According to PBEsol + Landauer transport, W substituting for Cu at the Σ5 (310)[001] symmetric tilt grain boundary in θ-CuAl2 (solute coverage 1.1 atoms/nm²) (remark: the same calculation in r2SCAN missed its lab check on pure metals' clean boundaries; may include another fault beside the boundary; may not be converged) has a specific resistance added to the clean boundary's of 0.383 fΩ m², a specific resistance of 0.830 fΩ m², a mean electron reflection probability of 44.3 % and a Landauer conductance per area of 0.5333 ×10¹⁵ S/m².

At the PBEsol + Landauer transport level, the P-substituted Σ5 (210)[001] STGB (Ru site) of CsCl-type RuAl (solute coverage 2.51 atoms/nm²) (remark: the same calculation in r2SCAN missed its lab check on pure metals' clean boundaries; the solute changed the boundary's structure; may not be converged) shows a specific resistance added to the clean boundary's of 0.81 fΩ m², a specific resistance of 2.51 fΩ m², a mean electron reflection probability of 77.1 % and a Landauer conductance per area of 0.3075 ×10¹⁵ S/m².

At the PBEsol with spin–orbit coupling + Landauer transport level, the Sn-decorated Σ5 (210)[001] symmetric tilt grain boundary in bcc W (replacing W, 1.11 solute atoms per nm²) (remark: the same calculation in r2SCAN missed its lab check on pure metals' clean boundaries; may not be converged) shows a specific resistance added to the clean boundary's of 0.080 fΩ m², a specific resistance of 1.67 fΩ m², a mean electron reflection probability of 57.0 % and a Landauer conductance per area of 0.3405 ×10¹⁵ S/m².

At the r²SCAN + Landauer transport level, the Sn-doped Σ13 (431)[$\bar{1}$11] symmetric tilt grain boundary of bcc Mo (replacing Mo, 3.95 solute atoms per nm²) (remark: this method missed its lab check on pure metals' clean boundaries; may not be converged) shows a specific resistance added to the clean boundary's of 0.245 fΩ m², a specific resistance of 1.06 fΩ m², a mean electron reflection probability of 55.5 % and a Landauer conductance per area of 0.5258 ×10¹⁵ S/m².

At the r²SCAN + Landauer transport level, a symmetric Σ9 (221)[1$\bar{1}$0] tilt boundary with W-for-Al substitution in NiAl (CsCl prototype) (solute coverage 4.06 atoms/nm²) (remark: this method missed its lab check on pure metals' clean boundaries; a lower structure may exist; may not be converged) shows a specific resistance added to the clean boundary's of 0.42 fΩ m², a specific resistance of 1.54 fΩ m², a mean electron reflection probability of 61.9 % and a Landauer conductance per area of 0.4030 ×10¹⁵ S/m².

At the r²SCAN + Landauer transport level, Zn at the Σ = 9 (114)[1$\bar{1}$0] symmetric tilt grain boundary in fcc Rh (replacing Rh, 3.26 solute atoms per nm²) (remark: this method missed its lab check on pure metals' clean boundaries; may not be converged) shows a specific resistance added to the clean boundary's of 0.181 fΩ m², a specific resistance of 0.591 fΩ m², a mean electron reflection probability of 58.3 % and a Landauer conductance per area of 0.9872 ×10¹⁵ S/m².

At the r²SCAN + Landauer transport level, the Ag-decorated (11$\bar{2}$4)[1$\bar{1}$00] symmetric tilt grain boundary in hcp Ru (replacing Ru, 1.55 solute atoms per nm²) (remark: this method missed its lab check on pure metals' clean boundaries; may not be converged) shows a specific resistance added to the clean boundary's of -0.061 fΩ m², a specific resistance of 0.682 fΩ m², a mean electron reflection probability of 54.6 % and a Landauer conductance per area of 0.8005 ×10¹⁵ S/m².

At the LAK + Landauer transport level, substitutional Ni on Al sites at the Σ5 (310)[001] STGB in L1₂ Al$_{3}$Sc (solute coverage 1.89 atoms/nm²) (remark: the same calculation in r2SCAN missed its lab check on pure metals' clean boundaries; may not be converged) shows a specific resistance added to the clean boundary's of 0.17 fΩ m², a specific resistance of 1.97 fΩ m², a mean electron reflection probability of 53.3 % and a Landauer conductance per area of 0.2697 ×10¹⁵ S/m².

At the r²SCAN + Landauer transport level, Ru-for-Ti substitution at the (113) twin boundary of C54-TiSi$_{2}$ (solute loading 1.4 atoms nm⁻², a the shortest axis, c the longest) (remark: this method missed its lab check on pure metals' clean boundaries; may not be converged) shows a specific resistance added to the clean boundary's of 0.26 fΩ m², a specific resistance of 1.93 fΩ m², a mean electron reflection probability of 53.8 % and a Landauer conductance per area of 0.2780 ×10¹⁵ S/m².

According to PBEsol + Landauer transport, the fcc Ir Σ3(111)[1$\bar{1}$0] symmetric tilt GB (coherent twin) with O solute (replacing Ir, 5.21 solute atoms per nm²) (remark: the same calculation in r2SCAN missed its lab check on pure metals' clean boundaries; may not be converged) has a specific resistance added to the clean boundary's of 0.611 fΩ m², a specific resistance of 0.708 fΩ m², a mean electron reflection probability of 57.5 % and a Landauer conductance per area of 0.8133 ×10¹⁵ S/m².

According to r²SCAN + Landauer transport, the Σ27 (115)[1$\bar{1}$0] symmetric tilt GB in fcc Cu containing Mn (replacing Cu, 1.0 solute atoms per nm²) (remark: this method missed its lab check on pure metals' clean boundaries; may depend on the cell's size; what a magnetic solute adds depends strongly on the functional; may not be converged; the boundary changed form in its last relaxation) has a specific resistance added to the clean boundary's of 0.023 fΩ m², a specific resistance of 0.145 fΩ m², a mean electron reflection probability of 14.0 % and a Landauer conductance per area of 0.9710 ×10¹⁵ S/m².

At the r²SCAN + Landauer transport level, Mo substituting for Co at the Σ5 (310)[001] symmetric tilt grain boundary in fluorite CoSi2 (1.12 solute atoms per nm²) (remark: this method missed its lab check on pure metals' clean boundaries; a lower structure may exist; a lower, rearranged form isn't counted; may not be converged) shows a specific resistance added to the clean boundary's of 0.26 fΩ m², a specific resistance of 2.61 fΩ m², a mean electron reflection probability of 67.5 % and a Landauer conductance per area of 0.2586 ×10¹⁵ S/m².